Computed values

DFT-r2SCAN gives orthorhombic Ag2SnSiS4 (Pmn21) a bulk over shear modulus of 3.21, a longitudinal sound speed of 3.78 km/s, a transverse sound speed of 1.77 km/s, a mean sound speed of 2.00 km/s, a Debye temperature of 210 K and a minimum lattice thermal conductivity of 0.51 W/(m K).
r2SCAN+U gives tetragonal Mg2MnF6 (P42/mnm) a quadrupole coupling size (Mn) of 21.5 MHz and a highest NQR line (Mn) of 6.44 MHz.